With PBEsol with spin–orbit coupling, we obtain for InAu2Pd5 (I4/mmm, No. 139) a resistivity at 300 K with current parallel to a of 8.5 micro-ohm cm and a resistivity ρ_c at T = 300 K of 17 micro-ohm cm.